compound & symmetry & method & spectral reflectance R(λ) at 450 nm [%] & spectral reflectance R(λ) at 550 nm [%] & spectral reflectance R(λ) at 633 nm [%] & spectral reflectance R(λ) at 650 nm [%] \\
\hline
SrCuSi & P6$_{3}$/mmc & r2SCAN & 60 & 67 & 65 & 64 \\
Sc4Bi2O & I4/mmm & r2SCAN & 38 & 33 & 33 & 34 \\